PbPd2Mn in #225 ((001)-plane biaxial strain: -1.2%) was studied in TM, where its volume equals 16.8 Å³/atom.